Calculated properties

Formula	System	Method	Remark	Fermi contact term of the ¹¹⁹Sn hyperfine interaction [MHz]	Anisotropic part (A∥ − a)/2 of the ¹¹⁹Sn hyperfine interaction [MHz]
rutile SnO2	rhodium substitutional on tin, charge 0, spin 1/2, about D2h symmetry, nucleus: Sn with 6 O at 2.06 to 2.07 Å, 3.18 Å from the atom with the most spin, mean of 2 alike	DD-PBE0 on HSE06 geometries	the isotropic part lacks core polarization	34.4	-0.64